Formula & Case & Functional & Remark & Isotropic ¹⁷O hyperfine coupling a [MHz] & Axial ¹⁷O hyperfine coupling b (A∥ = a + 2b) [MHz] & Quadrupole coupling eQVzz/h of ¹⁷O [MHz] & Net spin on the atom (in its Voronoi cell) [electrons] \\
\hline
ferroelectric orthorhombic hafnium oxide & complex formed by a Si-on-Hf substitution and a N-on-O substitution (Si$_\text{Hf}$–N$_\text{O}$), charge 0, spin 1/2, on the O site with 3 Hf at a mean 2.10 Å, about C1 symmetry, nucleus: O with 1 Si at 1.73 Å and 2 Hf at 2.19 to 2.46 Å, 2.4 Å from the atom with the most spin & DD-PBE0 on HSE06 geometries & this charge is never the stable one; the electron may be partly the host's own & -29.5 & -12.7 & -4.04 & 0.072 \\
theta-alumina & Mg-on-Al substitution (Mg$_\text{Al}$), charge +1, spin 1, on the Al site with 6 O at a mean 1.93 Å, about Cs symmetry, nucleus: O with 3 Al at 1.76 to 1.90 Å, 2.95 Å from the atom with the most spin, mean of 2 alike & PBEsol on HSE06 geometries & - & -2.52 & -4.86 & 1.77 & 0.061 \\
β-gallium oxide & complex formed by a Zn-on-Ga substitution and a Fe-on-Ga substitution (Zn$_\text{Ga}$–Fe$_\text{Ga}$), charge +1, spin 3/2, on the Ga site with 4 O at a mean 1.84 Å and the Ga site with 6 O at a mean 2.00 Å, about C1 symmetry, nucleus: O with 1 Fe at 1.72 Å, 1 Zn at 2.07 Å and 1 Ga at 2.10 Å, 1.72 Å from the atom with the most spin & DD-PBE0 on HSE06 geometries & the ground state is unsure & -12.6 & 13.8 & -6.45 & 0.216 \\
monoclinic zirconia & complex formed by a Ga-on-Zr substitution and an Al-on-Zr substitution (Ga$_\text{Zr}$–Al$_\text{Zr}$), charge -1, spin 1/2, about C1 symmetry, nucleus: O with 1 Al at 1.95 Å and 2 Zr at 2.04 to 2.05 Å, 2.38 Å from the atom with the most spin & PBEsol on HSE06 geometries & this charge is never the stable one & -18.1 & -23.7 & -1.79 & 0.150 \\